{"formula": "HgInPSe", "sg": "R3m", "xc": "r2SCAN+rVV10", "highest mode slope [cm-1/GPa]": 7.5, "highest mode Gruneisen parameter": 1.51, "least Gruneisen parameter of modes from 50 cm-1": 1.1, "bulk modulus [GPa]": 61}
{"formula": "Sc9In3N2", "sg": "P-3m1", "xc": "r2SCAN meta-GGA", "highest mode slope [cm-1/GPa]": 8.5, "highest mode Gruneisen parameter": 1.70, "least Gruneisen parameter of modes from 50 cm-1": 0.88, "bulk modulus [GPa]": 91}